10 µm of 4H-BN, doped to 5e16 cm⁻³ by Band-to-band tunnelling model with HSE06 gap and PBE momentum matrix elements (remark: an upper limit) -> common logarithm of the tunnelling current at the onset of breakdown -20 A/cm²
hexagonal (2H) AlGaN2 of thickness 5 µm and dopant concentration 1.2·10¹⁶ cm⁻³ by Band-to-band tunnelling model with HSE06 gap and PBE momentum matrix elements -> common logarithm of the tunnelling current at the onset of breakdown -15.5 A/cm²
1.7 µm of GaP, doped to 1e15 cm⁻³ by VASP (mBJ) (remark: an upper limit) -> common logarithm of the tunnelling current at the onset of breakdown -20 A/cm²
10 um 3C-C with 2E15/cm3 doping by Band-to-band tunnelling model with HSE06 gap and PBE momentum matrix elements (remark: an upper limit) -> common logarithm of the tunnelling current at the onset of breakdown -20 A/cm²
4-µm-thick 4H-SiC layer with a doping concentration of 2 × 10¹⁵ cm⁻³ by VASP (PBE) (remark: an upper limit) -> common logarithm of the tunnelling current at the onset of breakdown -20 A/cm²
0.65 µm Al3InP4 region doped to a level of 3 × 10¹⁶ per cm³ by VASP (mBJ) (remark: an upper limit) -> common logarithm of the tunnelling current at the onset of breakdown -20 A/cm²